r²SCAN run on HfZrO₄(001) (P4̄2₁m), film thickness 6.4 Å finished: γ_surf = 1.68 J m-2
SevenNet-l3i5 (machine-learned potential) run on FePtNi₂(110) (Pmmm), film thickness 6.3 Å finished: γ_surf = 1.99 J m-2
SevenNet-l3i5 (machine-learned potential) run on HfTaC2 (R-3m), (10-10) surface, 3.7 Å film finished: γ_surf = 2.59 J m-2
GGA-PBEsol run on orthorhombic ZnGeN₂(100) (Pna2₁), film thickness 5.4 Å finished: γ_surf = 1.58 J m-2